Calculated properties

* VRuAs in F-43m: r2SCAN (remark: without LO-TO splitting) top optical phonon 259 cm-1